Computed values

crystal & space group & system & method & remark & result & measured \\
\hline
Sn2GeOsS4 & P1 & - & r²SCAN & - & net magnetic moment 0.0 μB/atom & - \\
Zr5Ti3Tc & R3 & - & r²SCAN & - & volume 20 Å³/atom & - \\
trigonal Cd₃PI₂ & P3̄m1, no. 164 & (0001) facet & r2SCAN+rVV10 & - & surface energy 0.1 J/m2 & - \\
tetragonal Dy₃ZrNi₄B₁₆ & I4̄m2, no. 119 & (111) facet, spin-unpolarized & r²SCAN & - & surface energy 1.9 J/m2 & - \\
Ag2CdSiTe4 & Pc & - & r2SCAN+rVV10 & - & lattice thermal conductivity in its best direction at 300 K by the Boltzmann equation in r2SCAN 0.69 W/(m K) & - \\
triclinic Pb₃BiNiNb₃O₁₃ & P1, no. 1 & temperature: 300 & r²SCAN & without scattering by spins & lattice thermal conductivity in its best direction at 300 K by the Boltzmann equation in r2SCAN 1.10 W/(m K); mean lattice thermal conductivity with one isotope of each element at 300 K by the Boltzmann equation in r2SCAN 1.05 W/(m K); lattice thermal conductivity along a at 300 K by the Boltzmann equation in r2SCAN 1.07 W/(m K); lattice thermal conductivity along b at 300 K by the Boltzmann equation in r2SCAN 1.02 W/(m K); lattice thermal conductivity along c at 300 K by the Boltzmann equation in r2SCAN 1.03 W/(m K) & - \\
vysotskite (PdS) & - & - & HSE & - & calculated least direct gap 1.10 eV; calculated band gap with spin-orbit coupling 0.89 eV; density 6.68 g/cm³; energy above competing phases 18 meV/atom & band gap 1.6 eV (approximate, n-type), band gap 1.6 eV, density 6.69 g/cm³ (vysotskite) \\
hexagonal ScHfB₄ & P6/mmm, no. 191 & spin-orbit: if heavy & the Boltzmann equation for a metal (on r2SCAN's electron-phonon coupling, with PBEsol's spin-orbit correction) & - & phonon-limited resistivity at 300 K in r2SCAN, with any correction for spin-orbit coupling 7.49 μΩ cm; phonon-limited resistivity at 300 K along the best direction 7.23 μΩ cm; ratio of the highest to the lowest resistivity by direction 1.12; mean free path of electrons at 300 K in r2SCAN, with any correction for spin-orbit coupling 17.7 nm; Drude lifetime of the electrons at 300 K in r2SCAN, with any correction for spin-orbit coupling 21.6 fs; resistivity at 300 K of a square wire 8 nm wide in r2SCAN, with any correction for spin-orbit coupling 19.5 μΩ cm & - \\
tetragonal CsFe₂As₂ & I4/mmm, no. 139 & - & r2SCAN with the gap of HSE06, with independent particles & - & film's extinction coefficient k at 365 nm 1.77; film's refractive index n at 365 nm 2.52 & - \\
tetragonal PaMnC₂ & P4/nmm, no. 129 & - & r²SCAN & - & mean linear thermal expansion at 300 K in the full quasi-harmonic approximation by r2SCAN 7.5 10⁻⁶/K; share of the positive part of the expansion at 300 K that modes with a negative Grüneisen parameter cancel, by r2SCAN 0.00 % & - \\
trigonal Na₃Ba₂SrTi₃Ta₃O₁₈ & P3m1, no. 156 & - & r²SCAN & - & electronic permittivity by r2SCAN 5.18 & - \\
Cs4Te3S3 & P21 & (11-1) surface & r2SCAN+rVV10 & - & surface energy 0.3 J/m2 & - \\